DFT results

Formula & Symmetry & System & Theory & Remark & Result \\
\hline
zeta′-Au5Sn & - & copper substituting for gold (next to 10 Au and 2 Sn), 1/20 substitution & r2SCAN & - & density of states within about 0.4 eV of the Fermi energy 0.279 states/eV per atom \\
Pt4AgCu5 & P4/mmm, no. 123 & - & PBEsol & without LO-TO splitting & highest phonon wavenumber at q = 0 (without LO–TO splitting) 237 1/cm \\
Pb2CdSeTe2 & C2/m & (110) surface, 12.5 Å film & TM & - & ionization energy 4.8 eV \\
VTiTaC3 & P3m1, no. 156 & neutral titanium vacancy, 24-atom simulation cell, with respect to the elemental phases & r2SCAN & - & formation energy 6.8 eV \\
ScPtAgIn & F-43m & (110) surface, 7.0 Å film & HSE06 & - & electron work function 4.2 eV \\
SrCa5Zn6 & Cmmm, no. 65 & (010)-oriented surface, slab thickness = 7.8 Å & r2SCAN & - & mean nearest-neighbour distance 3.125 Å; slab thickness between the outermost nuclei 5.262 Å; shortest interatomic contact 3.071 Å \\
HgTeCl & P-1, no. 2 & two-dimensional (2D) nanosheet, 4-layer-thick film & rVV10 & - & harmonic mean of the directional hole effective masses 0.214 m₀ \\
SrAg2GeSi & I4mm, no. 107 & arsenic substituting for silicon, 1/5 substitution & vdW-DF-cx & - & density of states within about 0.4 eV of the Fermi energy 0.296 states/eV per atom \\
NbPd12Al3 & P4/mmm, no. 123 & zinc substituting for palladium (site 2 of 5), Zn doping level: 8.33% & r2SCAN & - & a-axis lattice constant 3.946 Å; unit cell dimension c 14.99 Å; avg. dopant–NN distance (12 neighbors) 2.670 Å; volumetric strain based on volume per atom -1.079 % \\
La3SnSb2 & Immm, no. 71 & neutral tin on the antimony site, 30-atom simulation cell, with respect to the elemental phases & HSE06 & doubtful: it includes the strain energy of another functional's geometry & formation energy 1.7 eV \\
InSbGeTe4 & R3m, no. 160 & two-dimensional (2D) nanosheet, 2-layer-thick film & r2SCAN+rVV10 & - & mean nearest-neighbour distance 2.947 Å; out-of-plane distance between the outermost atoms 24.23 Å; average interlayer distance d 13.68 Å \\
Ca4AlSn3 & I4/mcm, no. 140 & (101)-oriented surface, slab thickness = 10.6 Å & r2SCAN & - & mean nearest-neighbour distance 2.984 Å; slab thickness between the outermost nuclei 9.222 Å; shortest interatomic contact 2.623 Å \\
SrZnGa2 & Cmcm, no. 63 & (001)-oriented surface, slab thickness = 10.1 Å & PBEsol & - & density of states within about 0.2 eV of the Fermi energy 0.655 states/eV per atom \\
Hf10Ga6N & P-31m, no. 162 & (11-20)-oriented surface, slab thickness = 7.9 Å & PBEsol & - & electron work function 4.5 eV \\
Cu4ZnCdAl2Te8 & Amm2, no. 38 & - & HSE06 & - & density of states within about 0.4 eV of the Fermi energy 0.338 states/eV per atom \\
SrLaNiO4 & Cmcm, no. 63 & yttrium substituting for lanthanum, 1/4 substitution & HSE06 & doubtful & substitutional energy -2.4 eV \\